{"compound": "MnCo2Fe9", "space_group": "P4/mmm", "method": "PET-OMat-S (machine-learned potential)", "bulk modulus B0 [GPa]": 36}